Calculated properties

r2SCAN on r2SCAN+rVV10 geometries run on bare monoclinic HfO2(-111), surface Hf atom (bonded to 6 O, and to C of the adsorbate; 0.9 Å below the adsorbate-free surface's top heavy atom; one of 2 alike) beside the adsorbed product of the step CCTBA → CO* + C11H10Co2O5* (CCTBA dissociates at its Co-C bond), coverage 0.76 per nm² (remark: the product may have lower forms) finished: Bader charge of Hf (ground state) = 2.61 e, range of the initial-state Hf 4f7/2 shifts over the like atoms (highest less lowest) = 0.15 eV